Compound & System & Method & Remark & Result \\
\hline
Rh(cyclo[C(CHCH3)CHCHCHCH])(cod) adsorbed on Rh(100) & cod: 1,5-cyclooctadiene & rev-vdW-DF2 & an adsorbate's ring lies on the surface, and has nearly left its metal; some starts fell apart, so it may be short-lived & shortest Rh_ads–Rh_surf distance 2.67 angstrom; shortest C-Rh distance (adsorbate C, surface Rh) 2.10 angstrom; shortest H-Rh distance (adsorbate H, surface Rh) 1.89 angstrom; max. Rh-C bond length (adsorbate) 2.22 angstrom; longest C-C bond length in the adsorbate 1.54 angstrom; intra-adsorbate C–H bond length 1.17 angstrom \\
RhCl(CO)$_{2}$ adsorbed on the Rh-precovered (15.8 nm⁻²), Al/Rh-terminated (110) surface of RhAl & A = 1.01 nm² & rev-vdW-DF2 & the surface itself rearranges & shortest Rh_ads–Rh_surf distance 2.58 angstrom; shortest C-Rh distance (adsorbate C, surface Rh) 1.92 angstrom; shortest Cl-Rh distance (adsorbate Cl, surface Rh) 2.37 angstrom; max. Rh-C bond length (adsorbate) 2.02 angstrom; intra-adsorbate C–O bond length 1.18 angstrom; intra-adsorbate Rh–Cl bond length 2.43 angstrom \\